formula; space group; method; result; experiment
MgPd2Si; Pnma; r2SCAN; "states at the Fermi level per eV per atom of its element (Pd 4d) 0.21; states at the Fermi level per eV per atom of its element (Si 3p) 0.54"; -
thallium barium molybdenum chloride Tl2BaMoCl8; P2/m; HSE06; calculated least direct gap 1.32 eV; -
ScPu2Br6; C2/m; r2SCAN+rVV10; "hole mass (along b) 2.3 m_e; hole mass (at 25° from the normal to the ab plane) 26 m_e"; -
Y-Co compound Y2Co17; R-3m; r2SCAN; "plasma frequency 3.71 eV; rms Fermi velocity 2.69 ×10⁵ m/s; resistivity times mean free path 15.5 ×10⁻¹⁶ Ω m²; lowest plasma frequency 3.61 eV; highest plasma frequency 3.90 eV; resistivity times mean free path along best axis 14.3 ×10⁻¹⁶ Ω m²"; -
Sc-Co-Cu compound ScCoCu; Imma; r2SCAN; "shear modulus 51.6 GPa; Young's modulus 136 GPa; Poisson ratio 0.32; density 6.53 g/cm³; hydrostatic bulk modulus 125 GPa; universal anisotropy index 0.75"; -
C13H16O; Cc; r2SCAN+rVV10; calculated band gap 4.15 eV; -
barium gallium antimonide BaGa2Sb2; Pnma; r2SCAN+rVV10; "energy above hull 0.0 meV/atom; cohesive energy 3.44 eV/atom; density 5.94 g/cm³; formation energy with spin-orbit coupling -0.664 eV/atom"; density 5.95 g/cm³ (orthorhombic, calculated from X-ray cell)
lithium calcium cerium telluride LiCa2CeTe4; P2/m; HSE06; calculated least direct gap 1.51 eV; -
Zr-Fe-Ru compound Zr3FeRu2; P4/mmm; r2SCAN; "shear modulus 78.8 GPa; Young's modulus 205 GPa; Poisson ratio 0.30; density 8.67 g/cm³; hydrostatic bulk modulus 170 GPa; universal anisotropy index 0.57"; -
Al1 Cs1 O8 Se2; C2/m; r2SCAN; "electron density of states mass 0.63 m_e; effective density of conduction states at 300 K 1.3e+19 per cm³; distance to the next conduction band 0.89 eV; hole mass 3.6 m_e; hole density of states mass 6.9 m_e; effective density of valence states at 300 K 4.5e+20 per cm³"; -
Sr6Ag3Fe5O10Se4; C222; HSE06; calculated least direct gap 1.16 eV; -
manganese zirconium nitride MnZr2N3; Immm; r2SCAN; "colour CIELAB (L*) 70; colour CIELAB (a*) -3; colour CIELAB (b*) 6; colour CIELAB (C*) 7"; -
potassium tin sulfide K2SnS3; P-1; r2SCAN+rVV10; "hole mass (at 8° from a) 1.3 m_e; hole mass (at 8° from the normal to the ab plane) 9.4 m_e; hole mass (at 11° from the normal to the ac plane) 34 m_e"; -
Zr6Pt2P; P-62m; r2SCAN; "reflectance (450 nm) 48 %; reflectance (550 nm) 54 %; reflectance (633 nm) 61 %; reflectance (650 nm) 62 %"; -
NaWO3; Pm-3m; r2SCAN+U; "states at the Fermi level per eV per atom of its element (W 5d) 0.64; states at the Fermi level per eV per atom of its element (O 2p) 0.065"; -
actinium magnesium hydride AcMgH5; Cmcm; r2SCAN shifted to the HSE06 gap; "onset of direct absorption at 1 per μm 3.36 eV; calculated onset above band gap 0.65 eV; onset of direct absorption at 10 per μm 3.93 eV; direct absorption at 589 nm 0.00 per μm; efficiency of an ideal solar cell 0.5 μm thick by direct absorption 2.2 %"; -
Tm-Cu-Pb compound TmCuPb; P63mc; r2SCAN; "shear modulus 52.6 GPa; Young's modulus 129 GPa; Poisson ratio 0.23; density 11.3 g/cm³; hydrostatic bulk modulus 79.3 GPa; universal anisotropy index 0.15"; -
Ca-Au-Ga compound Ca2Au3Ga; Cm; r2SCAN; resistivity times mean free path along worst axis 25.9 ×10⁻¹⁶ Ω m²; -
Mg-Cu-Ga compound Mg3Cu8Ga; R3m; r2SCAN; "mean Bader basin volume (Mg) 6.0 Å³; mean Bader basin volume (Cu) 16.1 Å³; mean Bader basin volume (Ga) 18.0 Å³"; -
Hf-Mn-Rh-Ir compound HfMnRhIr; F-43m; r2SCAN; calculated band gap with spin-orbit coupling 0.00 eV; -
Ca-Y-Au compound CaY2Au; Cmcm; r2SCAN; "nearest neighbours (Y–Au) 2.97 Å; nearest neighbours (Ca–Au) 3.12 Å"; -
Ba3Zn4In2; C2/m; r2SCAN; "unscreened plasma energy of free electrons 2.58 eV; least unscreened plasma energy over polarisations 1.78 eV; lowest plasmon 9.54 eV; plasmonic quality −ε1/ε2 at 633 nm 0.50; sunlight absorbed by an opaque piece 42 %; daylight through a 10 nm film 38 %"; -
NbCo4Zn; F-43m; r2SCAN; net magnetic moment 0.90 μB/atom; -
YHfPd4Al2; P-6m2; r2SCAN; "electrons per atom (filled shells, Al 3p) 2.2; band centre from the Fermi level (filled shells, Al 3p) -3.02 eV"; -